Simulation summary

With HSE06, we obtain for Cs3SO4F (P-43m) a theoretical widest gap near the Fermi level of 6.256 eV and a theoretical gap between filled and empty levels of 6.256 eV.